Calculated properties

We ran r2SCAN on MgZnSe2 [R3m] (remark: doubtful: it includes the strain energy of another functional's geometry) and found that its energy relative to the R-3m phase is -163.8 meV/atom.